According to GGA-PBE, monoclinic ordered Cd0.75Hg0.25Se0.25Te0.75 (space group Cm) has an energy of mixing from Cd4SeTe3 and Hg4SeTe3 in the Cm structure of 2.444 meV/atom.